According to HSE06, RuMoHf2 (P4/mmm) (remark: doubtful: it includes the strain energy of another functional's geometry) has a formation enthalpy of -0.45 eV/atom.
According to MACE-MPA-0 (machine-learned potential), BaSr2SnC (P4/mmm) (remark: doubtful: it relaxed to a cell whose proportions differ from the given one's by over 8%) has a formation enthalpy of 0.02 eV/atom.
According to r2SCAN+D3(BJ), AlZnB4 (Immm) (remark: doubtful: it includes the strain energy of another functional's geometry) has a formation enthalpy of 0.10 eV/atom.
According to PET-MAD-S 1.6 (machine-learned potential), Sn2VTa (Imm2) has a formation enthalpy of -0.02 eV/atom.
At the HSE06 level, ordered MgInI0.5Br1.5Cl (Fmmm) shows a formation enthalpy of -1.29 eV/atom.
At the r2SCAN level, Ta2V2WFe (P4mm) (remark: doubtful) shows a formation enthalpy of -0.04 eV/atom.
According to PBEsol, Sr2O5I (C2) has a formation enthalpy of -1.79 eV/atom.
At the HSE06 level, ordered Mg0.75Zn0.25Se0.25Te0.75 (Pm) shows a formation enthalpy of -0.99 eV/atom.
According to MACE-MPA-0 (machine-learned potential), ZnBa2O2BrCl (Cm) has a formation enthalpy of -2.33 eV/atom.
According to PET-MAD-S 1.6 (machine-learned potential), HfSi2C3 (Pmm2) has a formation enthalpy of -0.19 eV/atom.
According to PBEsol, Ag2InYSr2Se6 (Cm) has a formation enthalpy of -1.20 eV/atom.
At the r2SCAN level, SrCa3S4 (Cmmm) shows a formation enthalpy of -2.47 eV/atom.